## B + Cu system (two neutral atoms in free space), lowest electronic state found, unrestricted calculation
scalar-relativistic PBE0 results
remark: unlike r2SCAN's
excess of α over β electrons at an interatomic distance of 1.4 Å: 0.00